Simulation summary

the Sr2Pt2Cd (100) surface [Immm, no. 71] (t_film = 6.8 Å) was studied in DFT-r2SCAN (remark: doubtful), where its mean density of states in a window of roughly ±0.2 eV centred on EF equals 0.308 states/eV per atom.